Formula & Symmetry & Case & Method & Result \\
\hline
V3CoNi2Si3 & P3m1 & (11-20) surface, 7.4 Å film & PBEsol & electronic DOS in a window of about ±0.2 eV centered on the Fermi energy 0.846 states/eV per atom \\
Mg2Y3Au2AgIn & Amm2 & (110) surface, 5.8 Å film & optPBE-vdW & electronic DOS in a window of about ±0.2 eV centered on the Fermi energy 0.901 states/eV per atom \\
Ca$_{2}$Ir$_{2}$In & P4/mbm, No. 127 & - & PBEsol & electronic DOS in a window of about ±0.2 eV centered on the Fermi energy 0.275 states/eV per atom; Voigt–Reuss–Hill shear modulus 38.89 GPa; Hill-averaged Young's modulus 102.1 GPa; stiffness matrix element C11 158.9 GPa; stiffness matrix element C12 105.1 GPa; stiffness matrix element C13 44.62 GPa \\
SnTe$_{5}$ & - & (100) film, about 11 Å thick, with Se for the outermost Te & SOGGA & electronic DOS in a window of about ±0.2 eV centered on the Fermi energy 0.525 states/eV per atom \\
Ru$_{5}$Pt & P$\bar{6}$m2, No. 187 & - & PBEsol & electronic DOS in a window of about ±0.2 eV centered on the Fermi energy 0.908 states/eV per atom; Voigt–Reuss–Hill shear modulus 170.5 GPa; Hill-averaged Young's modulus 437.0 GPa; stiffness matrix element C11 589.8 GPa; stiffness matrix element C12 206.8 GPa; stiffness matrix element C13 198.9 GPa \\
Sc$_{2}$ZnN & Cmcm, No. 63 & (001) face, 8.8 Å film & HISS & electronic DOS in a window of about ±0.2 eV centered on the Fermi energy 0.528 states/eV per atom \\
TiTaSn & - & (001) film, about 7 Å thick, with Pb for the outermost Sn & HSE06 & electronic DOS in a window of about ±0.2 eV centered on the Fermi energy 0.507 states/eV per atom \\
Nb$_{5}$VW$_{4}$ & P4/mmm, No. 123 & - & r²SCAN & electronic DOS in a window of about ±0.2 eV centered on the Fermi energy 0.866 states/eV per atom \\